Calculated properties

- ordered Hf0.5Zr0.5O2 [I4_1/a], (110) face, 5.4 Å thick film: RPBE calculated band gap 2.90 eV
- wurtzite SnC [P63mc]: LDA calculated smallest direct gap 1.140 eV
- BSb [F-43m], (110) surface, 5.6 Å film: r2SCAN+rVV10 work function 5.29 eV
- LiAlPI [R3m]: PBE+D3 density of states within about 0.4 eV of the Fermi level 0.185 states/eV per atom
- Eu-Al-Ga compound EuAl3Ga [I4mm]: PBE density 4.872 g/cm³, mean distance to the nearest neighbour 2.712 Å, lattice constant a 4.316 Å, lattice constant c 11.08 Å, mean distance from Ga to its 4 nearest neighbours 2.598 Å, mean distance from Al to its 4 nearest neighbours 2.629 Å
- tantalum sulfide (Ta2S5) [Pmmn], (010) face, 7.3 Å thick film: PBEsol ionization energy 5.38 eV
- ordered Sn0.5Si0.5O2, (010)-cut slab, t_film ≈ 9 Å, surface ∥ parent {100}_tet: HSE06 ionization energy 9.08 eV
- ordered Hf0.25Zr0.75O2 [Amm2], neutral V_{O} defect (site 4 of 6), 24 atoms per supercell, pure elements as reference: PBE (remark: doubtful: it includes the strain energy of another functional's geometry) formation energy 5.95 eV
- ordered Ge0.25Si0.75O2 [Cmmm], neutral F_{i} defect, calculated in a cell of 24 atoms: PBE largest shift of a host atom 0.780 Å
- MnFe3 [P4/mmm]: PBE density of states within about 0.4 eV of the Fermi level 1.153 states/eV per atom, spin polarisation near the Fermi level 46.42 %, largest spin moment on one atom 2.083 μB
- ordered Zr0.75Ti0.25N [Pm-3m], neutral Ti_{Zr} defect, calculated in a cell of 32 atoms: r2SCAN mean outward shift of the defect site's first shell of neighbours -0.043 Å, largest shift of a host atom 0.069 Å
- NbWSe3Te [P3m1], neutral V_{Nb} defect, calculated in a cell of 24 atoms: rev-vdW-DF2 mean outward shift of the defect site's first shell of neighbours 0.041 Å, largest shift of a host atom 0.085 Å
- ordered AlSb0.75As0.25 [P-43m]: WC hole mass (harmonic mean over directions) 0.160 m_e
- Mg6S5Se [P3m1], Sb_{Se} defect, on 1 of 4 sublattice sites: LDA substitution energy 3.36 eV
- ordered Ta0.5Nb0.5N [P-6m2], (11-20) face, 8.8 Å thick film: LDA surface energy 3.53 J/m2
- chromium(II,III) fluoride [C2/c], Mn_{Cr} defect (6-fold site), on 1 of 8 sublattice sites: LDA substitution energy 0.03 eV